r²SCAN, from the optical spectrum predicts that Al8 Cr4 Tm1 (#139) has a free-carrier plasma frequency ωp of 2.19 eV. r²SCAN+rVV10, from the optical spectrum gives C3 Nb2 Zr2 (#166) a free-carrier plasma frequency ωp of 3.81 eV. r²SCAN+rVV10, from the optical spectrum predicts that As1 Ge1 Y2 (#63) has a free-carrier plasma frequency ωp of 2.80 eV. PBEsol, from the optical spectrum gives S2 Se1 Zr2 (#12) (wavelength: 555, thickness: 200) a free-carrier plasma frequency ωp of 3.91 eV. r²SCAN, from the optical spectrum gives C2 Ta1 Ti1 (#123) a free-carrier plasma frequency ωp of 6.43 eV. PBEsol, from the optical spectrum predicts that Ca1 Ga1 Ge1 (#194) (wavelength: 555, thickness: 200) has a free-carrier plasma frequency ωp of 2.35 eV. r²SCAN, from the optical spectrum predicts that tetragonal YSi2 has a free-carrier plasma frequency ωp of 5.70 eV. r²SCAN, from the optical spectrum predicts that Cu2 Ge2 Tm1 (#139) has a free-carrier plasma frequency ωp of 4.73 eV. r²SCAN, from the optical spectrum gives Fe7Ni2 (P-3m1) a free-carrier plasma frequency ωp of 6.54 eV. r²SCAN, from the optical spectrum gives Mo9 Ni1 Si6 (#121) a free-carrier plasma frequency ωp of 2.20 eV. r²SCAN, from the optical spectrum predicts that rock-salt ScS (#225) has a free-carrier plasma frequency ωp of 6.70 eV. r²SCAN, from the optical spectrum predicts that In1 N2 Zr3 (#194) has a free-carrier plasma frequency ωp of 2.72 eV. r²SCAN, from the optical spectrum predicts that LaPt2B2C (I4/mmm) has a free-carrier plasma frequency ωp of 4.87 eV. r²SCAN, from the optical spectrum predicts that N4 Ta2 Zr1 (#63) has a free-carrier plasma frequency ωp of 3.45 eV. r²SCAN, from the optical spectrum gives Sc1 Se2 Y1 (#160) a free-carrier plasma frequency ωp of 1.76 eV. r²SCAN, from the optical spectrum predicts that Ge1 Ti2 (#194) has a free-carrier plasma frequency ωp of 1.69 eV. r²SCAN, from the optical spectrum predicts that Dy3 Rh7 Si4 (#12) has a free-carrier plasma frequency ωp of 2.49 eV. r²SCAN, from the optical spectrum predicts that Mn1 Pt6 Zr1 (#225) has a free-carrier plasma frequency ωp of 4.31 eV. r²SCAN+rVV10, from the optical spectrum gives Cs6 Hf1 S4 (#186) a free-carrier plasma frequency ωp of 0.98 eV. PBEsol, from the optical spectrum predicts that Bi2 La1 Mg2 (#164) (wavelength: 633, thickness: 10) has a free-carrier plasma frequency ωp of 3.23 eV. r²SCAN, from the optical spectrum gives Ir1 Pr1 Sb1 (#62) a free-carrier plasma frequency ωp of 3.40 eV. r²SCAN, from the optical spectrum predicts that N2 Si1 Ti3 (#194) has a free-carrier plasma frequency ωp of 3.18 eV. r²SCAN, from the optical spectrum gives As4 Ca3 Ni4 (#71) a free-carrier plasma frequency ωp of 2.98 eV. r²SCAN+rVV10, from the optical spectrum gives S4 Sc3 (#12) a free-carrier plasma frequency ωp of 3.13 eV.